Calculated properties

MgReN3 (P21); r2SCAN; ρ_calc: 4.75 g/cc; cohesive energy per atom: 5.07 eV/atom
hexagonal Cm6NiTe2 (No. 189); r2SCAN; formation energy per atom: -0.70 eV/atom
tetragonal CCrMnTi(111) (No. 129); r2SCAN; surface energy: 2.00 J/m2
tetragonal Al2O3 (No. 83); r2SCAN; shear elastic modulus: 66 GPa; tensile modulus: 172 GPa; vs measured: Al2O3 (phase not stated): shear modulus = 162 GPa (ceramic, high purity), Young's modulus = 380 GPa (fiber)
CdCr2S3 (Cc); r2SCAN; max. atomic moment: 3.36 Bohr magnetons; saturation magnetisation μ_0M_s: 0.70 T; energy advantage of parallel spin alignment over the best alternative arrangement: 36 meV per magnetic atom
triclinic MgO6PdV2 (No. 1); r²SCAN+U; V/N: 11.7 Å^3/atom
tetragonal Al5Be11Co10 (No. 123); r2SCAN; shear elastic modulus: 136 GPa; tensile modulus: 327 GPa
orthorhombic CuRh5Y6(100) (No. 65); r2SCAN; surface energy: 1.29 J/m2
tetragonal Co3MnSe4 (No. 129); r²SCAN+rVV10; ρ_calc: 6.01 g/cc; energy relative to the most stable decomposition products: 88 meV per atom; cohesive energy per atom: 4.03 eV/atom; DOS(E_F): 0.39 per eV per atom
triclinic Ag2Fe2O5Zr (No. 2); r²SCAN+U; magnetic moment per atom: 0.01 μB per atom
trigonal LiMo3Se3 (No. 147); r²SCAN+rVV10; shear elastic modulus: 18 GPa; tensile modulus: 47 GPa
rhombohedral CsHgO3Te (No. 166); HSE06; computed E_g^dir: 3.92 eV; computed E_g^SOC: 3.46 eV
ScTiVN3 (P3m1); r2SCAN; max. atomic moment: 1.36 Bohr magnetons; saturation magnetisation μ_0M_s: 0.00 T; magnitude of the spin polarisation P at the Fermi energy: 0.00 %; energy advantage of parallel spin alignment over the best alternative arrangement: -199 meV per magnetic atom
orthorhombic BiCoO6SbSr (No. 40); r²SCAN+U; magnetic moment per atom: 0.00 μB per atom
δ-YH2 (Fm-3m); r2SCAN; computed band-gap energy: 0.00 eV
orthorhombic NiP2Zn(061) (No. 63), spin-paired calculation; r2SCAN; surface energy: 0.75 J/m2